Computed values

Within DFT (PBEsol), the Σ75 (3 -4 0)/(2 -11 10) asymmetric GB (52.2°) of CsCl-type RhAl with Rh occupying Al sites (antisite coverage 3.01 atoms/nm², most stable arrangement identified) (remark: not checked against measurements) is found to have an average segregation energy per antisite atom relative to a substitutional site in bulk RhAl (negative if bound) of -1.25 eV.